Computed values

## Al3Ga2Sb5 [Cm], neutral Al-on-Ga antisite defect (site 2 of 2), 30-atom cell, from the pure elements
GGA-PBE results
defect formation energy: -0.02 eV

## SiGe3S4Se4 [P1], neutral Ge vacancy (site 2 of 3), 36-atom cell, from the pure elements
vdW-DF2 results
remark: doubtful: it includes the strain energy of another functional's geometry
defect formation energy: 1.90 eV

## VCsBr3 [P63/mmc], neutral vanadium vacancy, 30-atom cell, from the pure elements
r²SCAN+D3(BJ) results
remark: not the ground state; doubtful: it includes the strain energy of another functional's geometry
defect formation energy: 1.48 eV

## Cu6PAs [P4/mmm], neutral Cu vacancy (next to 8 Cu and 4 P), 32-atom cell, from the pure elements
MACE-MPA-0 (machine-learned potential) results
defect formation energy: 0.10 eV

## Zr2CSi [Pmc21], neutral Si interstitial, 32-atom cell, from the pure elements
PET-OMat-S (machine-learned potential) results
defect formation energy: 1.15 eV

## SnHfMg14 [Amm2], neutral Mg vacancy (site 7 of 7), 32-atom cell, from the pure elements
GGA-PBE results
defect formation energy: 1.06 eV

## Pt3CoSi4 [Pm], neutral Pt vacancy (site 2 of 3), 32-atom cell, from the pure elements
GGA-PBE results
defect formation energy: 2.12 eV

## ZrS2, neutral S vacancy in a sheet, 36-atom cell, S-rich
SevenNet-0+D3(BJ) (machine-learned potential) results
defect formation energy: 2.30 eV

## Mg4CdZnO6 [P2/m], neutral O vacancy (site 3 of 4), 24-atom cell, from the pure elements
MACE-MPA-0 (machine-learned potential) results
defect formation energy: 7.16 eV

## ZrHf2CN2 [Imm2], neutral Zr vacancy, 30-atom cell, from the pure elements
r2SCAN meta-GGA results
defect formation energy: 3.84 eV

## Ti2ZrHfO8 [I-4], neutral O vacancy (site 2 of 2), 24-atom cell, from the pure elements
r2SCAN meta-GGA results
remark: doubtful: it includes the strain energy of another functional's geometry
defect formation energy: 6.03 eV

## wurtzite GaN, neutral N vacancy, 36-atom cell, N-rich
PET-OMat-S (machine-learned potential) results
defect formation energy: 2.82 eV

## Au2Y3 [P4/mbm], neutral H interstitial, 30-atom cell, Au-rich
GGA-PBEsol results
defect formation energy: -0.92 eV

## polar orthorhombic ZrO2, neutral O vacancy (3-fold site), 24-atom cell, O-rich
MACE-MPA-0+D3(BJ) (machine-learned potential) results
defect formation energy: 6.10 eV

## Pb3S2Se [P-3m1], neutral Se vacancy, 24-atom cell, from the pure elements
GGA-PBEsol results
defect formation energy: 2.14 eV

## rhombohedral TiBaO3, neutral Ti vacancy, 35-atom cell, from the pure elements
MACE-MPA-0 (machine-learned potential) results
defect formation energy: 13.13 eV

## AlGaIn2Sb4 [P-4m2], neutral Ga-on-Sb antisite defect (next to 2 Ga and 2 In), 32-atom cell, from the pure elements
GGA-PBE results
remark: doubtful
defect formation energy: 0.91 eV

## ZrGeTe4 [Cmc21], neutral Ge-on-Zr antisite defect, 36-atom cell, from the pure elements
GGA-PBE results
defect formation energy: 3.62 eV

## GeSi2 [P3m1], neutral Si vacancy (site 1 of 8), 48-atom cell, Ge-rich
PET-MAD-S 1.6 (machine-learned potential) results
defect formation energy: 2.92 eV

## SnZnCdO4 [Imma], neutral Cd-on-Sn antisite defect, 28-atom cell, from the pure elements
GGA-PBE results
remark: doubtful: it includes the strain energy of another functional's geometry
defect formation energy: 4.24 eV

## orthorhombic MgSiN2 [Pna21], neutral Mg self-interstitial, 32-atom cell, from the pure elements
r2SCAN meta-GGA results
remark: doubtful: it includes the strain energy of another functional's geometry
defect formation energy: 7.90 eV

## ZrHf4C5 [C2/m], neutral Hf self-interstitial, 30-atom cell, from the pure elements
r2SCAN meta-GGA results
defect formation energy: 10.45 eV

## BiSbSeTe2 [P-1], neutral Se-on-Bi antisite, 30-atom cell, from the pure elements
PBE+D4 results
remark: doubtful: it includes the strain energy of another functional's geometry
defect formation energy: 1.47 eV

## AlCsBr4 [Pnma], neutral Br self-interstitial, 24-atom cell, from the pure elements
PET-OMat-S (machine-learned potential) results
defect formation energy: 0.60 eV